Hf2GeSb (P63/mmc), Sn substituting for Ge, 1 in 8; r²SCAN; a-axis length 3.958 Å; c-axis length 13.16 Å; average distance from the dopant site to its 6 nearest neighbors 2.822 Å; volumetric strain based on volume per atom 1.404 %
Zn4Ag3Pt (110) surface (P4/mmm, No. 123), slab thickness = 6.1 Å; HSE; WF 4.4 eV
RuAsSe (110) surface (P21/c, No. 14), slab thickness = 8.2 Å; HSE; CBM depth below vacuum 4.6 eV
WMoVSe6, sheet; BEEF-vdW; largest local magnetic moment (spin contribution) 0.765 μB